Simulation summary

| Formula | System | Method | Remark | Sextet–doublet electronic energy difference, E(sextet) − E(doublet) [eV] | Electronic energy of the quartet relative to the doublet [eV] |
|---|---|---|---|---|---|
| gaseous MnCp(C2Me2)(CO)⁺ | doublet, cation of: (2-butyne)(carbonyl)(cyclopentadienyl)manganese | B2GP-PLYP-D3(BJ)//ωB97X-D3(BJ) | a ground state's spin is unsure; spin-contaminated | 0.25 | 0.26 |